{"compound": "Ag3/Rh(111)", "system": "adsorbed without reacting with the surface", "method": "r2SCAN+rVV10", "remark": "this method missed its lab check; the slab's magnetism may be an artefact", "ΔE(upright or heaped − flat-lying) [eV]": 1.35}
{"compound": "6-atom iridium nucleus on the clean monoclinic WO₃(001) surface", "system": "energetically preferred 3D or upright adsorption geometry", "method": "r2SCAN+rVV10", "d_min(Ir-Ir) in the cluster [Å]": 2.34, "distance to the nearest surface O atom [Å]": 1.94, "net Bader charge of the cluster [e]": 1.86, "net spin magnetization of the cluster by Hirshfeld partitioning [Bohr magnetons]": 1.0, "metal–support adhesion energy of the whole cluster, with the free cluster held in its adsorbed shape (positive if bound) [eV]": 7.30}
{"compound": "gaseous Pt(vtms)(CO)2", "system": "name: dicarbonyl(vinyltrimethylsilane)platinum", "method": "PBE0-D3(BJ)//ωB97X-D3(BJ)", "remark": "not checked against measurements", "vertical IP [eV]": 8.70, "AIE [eV]": 8.06, "vertical EA [eV]": 0.45, "adiabatic electron affinity [eV]": 0.66, "first VDE of the corresponding monoanion [eV]": 0.81}
{"compound": "Hf(NH₂)Cl + H → Hf(NH₂) + HCl reaction with all species adsorbed on Hf/N-terminated HfN(100)", "method": "harmonic transition-state theory on RPBE//rev-vdW-DF2", "remark": "the saddle is only one stage's, and another may be higher; freeing the products takes more than this barrier; DFT didn't follow the whole path; a reactant or product has no intact minimum", "common logarithm of the rate constant of the forward reaction in s⁻¹ per site, at 200 °C and unit coverages": -23.9, "common logarithm of the rate constant of the forward reaction in s⁻¹ per site, at 300 °C and unit coverages": -17.3, "common logarithm of the rate constant of the forward reaction in s⁻¹ per site, at 400 °C and unit coverages": -12.6}
{"compound": "Si₃N₄ on polar-face Al₀.₂₅Ga₀.₇₅N", "system": "Al atom (bonded to 3 N at 1.89 to 1.95 Å; 1.8 Å from the defect's centre; 5.8 Å into the Al0.25Ga0.75N from the interface at the metal face (0001) of Al0.25Ga0.75N) at an N vacancy (charge 0; spin moment 1 μB; 5.8 Å into the Al0.25Ga0.75N from the interface at the N face (000-1) of Al0.25Ga0.75N) in a stack", "method": "PBEsol ΔSCF on HSE06 geometries", "remark": "atoms' shifts narrowly missed their lab check; one small model of the interface; the mean of any spin-split line; the frozen core made Al's shifts 12% off in test molecules", "ΔBE(Al 2p) vs. the interior average of defect-free Al₀.₂₅Ga₀.₇₅N [eV]": 0.00}
{"compound": "BN", "system": "lattice B atom given an initial recoil energy, hexagonal BN structure, bonded to 3 N, 192-atom cell at 0 K, at r2SCAN+rVV10's lattice, kicked about 3° off [0001], 88° from pointing at a bonded neighbour, on a line that passes 0.2 Å from the N atom 3.2 Å ahead, one trajectory after a recoil of 39.1 eV", "method": "PBEsol on r2SCAN geometries", "remark": "not checked against measurements", "total formation energy of the relaxed residual defects [eV]": 8.77}
{"compound": "monoclinic HfO2", "space_group": "P21/c", "system": "C on O's site next to Sn on Hf's site, on the O site with 4 Hf neighbours at a mean 2.20 Å, net spin 1 μB at charge -1 and 0 μB at charge -2", "method": "HISS", "remark": "one charge is never the lowest (negative U); such values missed their lab check", "vertical emission energy for recombination of a conduction band electron with the defect in charge state -1 [eV]": 1.80, "vertical defect-to-conduction-band transition energy, initial charge -2 [eV]": 3.90}
{"compound": "a single Ni adatom on Ta(110) under 3% of biaxial tension", "method": "r2SCAN+rVV10", "remark": "the program warned about an electronic state", "distance to the closest Ta atom at the energetically most favorable site [Å]": 2.43, "vertical distance above the outermost atom of the clean surface, at the minimum-energy site [Å]": 1.67, "net atomic charge from Bader analysis at the most stable site [e]": -0.70, "adatom spin moment magnitude (Hirshfeld) at the preferred adsorption site [Bohr magnetons]": 0.00}
{"compound": "PtAl", "space_group": "P2₁3", "system": "self-supporting film (orientation (100), thickness 0.73 nm), 6 atomic planes, top and bottom both Al/Pt-terminated, each 0.92 Å from the next Al/Pt layer inward as cut, ordered overlayer of 4.2 O adatoms per nm² on the upper surface", "method": "PBEsol on rescaled r2SCAN geometries", "density of states at the Fermi energy per conductor atom [states/(eV atom)]": 0.373}
{"compound": "hydroxylated α-Al2O3(1-102), with 4.1 terminal OH and 4.1 bridging OH per nm²", "system": "ordered monolayer of the aminosilane C22H49NSi (O-H* + R-SiMe2(NMe2) → O-SiMe2R* + HNMe2, R = octadecyl), 2.05 molecules per nm², 1 per cell", "method": "rev-vdW-DF2", "remark": "this kind of calculation missed its lab check; such changes were mostly too negative", "work function change upon coating (vacuum level shift, no band bending) [eV]": 0.08}
{"compound": "alpha-quartz SiO2", "space_group": "P3221", "system": "Ge on Si's site next to interstitial H, in its lowest form at each charge", "method": "HSE06 hybrid DFT", "remark": "not checked against measurements", "trap level Et − Ev (+/-) [eV]": 4.62, "dε(+1/-1)/dP, referenced to the VBM [meV/GPa]": 116, "d[EC − ε(+1/-1)]/dP [meV/GPa]": -11}
{"compound": "single Mn atom adsorbed on clean WC(0001) with W as the outermost layer", "method": "rev-vdW-DF2", "remark": "the same calculation in r2SCAN+rVV10 missed its lab check on metal adatoms; functionals disagree on its spin", "energy change on adsorbing an isolated atom on the surface (negative if bound) [eV]": -3.072}
{"compound": "reaction MoCp2* → Mo(Cp)* + (Cp)* on Mo/Si-terminated tetragonal MoSi2(110)", "method": "harmonic transition-state theory on RPBE//rev-vdW-DF2", "lg(k_fwd/s⁻¹) at 200 °C": 5.1, "lg(k_fwd/s⁻¹) at 300 °C": 6.6, "lg(k_fwd/s⁻¹) at 400 °C": 7.6, "log10 of the reverse rate coefficient in s⁻¹ per surface site at 300 °C, for unit coverages of the reacting species": 7.4}
{"compound": "Mn at the Σ5 [001] symmetric tilt grain boundary with (310) boundary plane in fcc Ir", "system": "substituted for Ir, areal solute concentration 4.28 atoms/nm²", "method": "DFT-LDA", "remark": "the solute changed the boundary's structure", "magnetic moment of the Mn solute [Bohr magnetons]": 3.46}
{"compound": "(Be, Ge) co-doped layered hexagonal GaN with 4.17% Be and 4.17% Ge on the cation sites, layers held flat", "system": "fully relaxed, single Ga₄₄Be₂Ge₂N₄₈ SQS", "method": "DFT-LDA", "remark": "not checked against measurements", "cell parameter a [Å]": 3.253, "c [Å]": 4.699}
{"compound": "Al–CH₃CH(CH₂)CH₃ bond cleavage in Al(CH₃CH(CH₂)CH₃)(Cp)*, giving Al(Cp)* and CH₃CH(CH₂)CH₃*, on Al-terminated NiAl(100)", "method": "RPBE//rev-vdW-DF2", "remark": "an adsorbate's ring lies on the surface, and has nearly left its metal", "activation energy from the adsorbed reactant [eV]": 0.86}